CoSi2 in Fm-3m, added In atom, having taken the site of one Si, which it pushed off by PBEsol + defect scattering theory (remark: not checked against measurements; less reliable, as a host atom has left its site) → residual resistivity increase per at.% of defects, dilute limit 17.4 μΩ cm per at.%
NiAl in Pm-3m, rearranged defect that began as C on Al's site by PBEsol + defect scattering theory (remark: not checked against measurements; a host atom left its site as it relaxed) → residual resistivity increase per at.% of defects, dilute limit 11.2 μΩ cm per at.%
Al5Mo in R-3c, rearranged defect that began as C on Al's site, begun on the 12c Al site by r2SCAN + defect scattering theory (remark: not checked against measurements; a host atom left its site as it relaxed; another form has nearly the same energy) → average residual resistivity per at.% over crystal directions, dilute limit 53.2 μΩ cm per at.%, a-axis residual resistivity per atomic percent in the dilute limit 58.3 μΩ cm per at.%, c-axis residual resistivity per atomic percent in the dilute limit 43.1 μΩ cm per at.%